Computed values

| Crystal | Symmetry | Method | Rigidity modulus [GPa] | E-modulus [GPa] |
|---|---|---|---|---|
| Gd2HfO5 | Cmcm | r2SCAN meta-GGA | 45 | 122 |
| TiV4B6 | Cmmm, orthorhombic | r2SCAN meta-GGA | 249 | 577 |
| Pb2LaMo3O12 | P-1, triclinic | r2SCAN+U | 21 | 58 |
| HgTe3 | Im-3m, cubic | r2SCAN+rVV10 | 19 | 52 |